Calculated properties

Within r2SCAN meta-GGA, CdZnGe2As4 (I-4) (at a temperature of 300 K) is found to have a κph of 10 W/(m K), a monoisotopic lattice thermal conductivity of 10 W/(m K), a lattice thermal conductivity at a crystallite size of 100 nm of 4.1 W/(m K), a phonon thermal diffusivity of 6.3 mm²/s, a CV per unit volume of 1.63 MJ/(m³ K) and a mode-heat-capacity-weighted average anharmonic linewidth as a percentage of frequency of 1.0.